Q: What does PBEsol on HSE06 geometries give for the F_{O}–Mg_{Si} complex in low quartz (O2Si) (charge 0, spin 1/2, about C1 symmetry, nucleus: O with 1 Si at 1.57 Å and 1 Mg at 1.82 Å, 2.97 Å from the atom with the most spin) (remark: HSE06, which gave the structure, may spread the hole too far)?
A: The isotropic hyperfine parameter a for ¹⁷O is -5.75 MHz, the axial component of the ¹⁷O hyperfine tensor, (A∥ − A_iso)/2 is -19.8 MHz, the ¹⁷O NQCC is -1.65 MHz and the spin-up minus spin-down electron count in the atom's Voronoi cell is 0.137 electrons.